transition-state theory on rev-vdW-DF2//r2SCAN+rVV10 (no better than guessing on published processes) predicts that the initial uptake of (cyclopentadienyl)trimethoxohafnium with no inhibitor on clean W(110) vs. a-Si3N4 bearing 4.3 NH2/nm² and 4.3 NH/nm² (p_precursor = 10 Pa) (remark: this method missed its lab check on sticking probabilities; first steps on ideal surfaces, not a film's selectivity; one patch of a glass that a learned potential made; the slab has a lower form; this approach missed its lab check on selectivity; uptake on W(110) may be too high) has a log10 of the uptake rate on W(110) over that on Si3N4 (150 °C) of 5.4, a log10 of the uptake rate on W(110) over that on Si3N4 (250 °C) of 6.0 and a log10 of the uptake rate on W(110) over that on Si3N4 (350 °C) of 6.5.